According to HISS, a C vacancy near the interface of SiO2 on 4H-SiC(11-20) (0.8 Å into the 4H-SiC from interface 2, at a site bonded to 1 O + 3 Si) (remark: one site in one model; shallow levels aren't counted; the defect moves or rebonds away from this site; includes a wider rearrangement of the stack) has a defect charge state with the Fermi level at the conduction band edge of 4H-SiC of 0.00 e.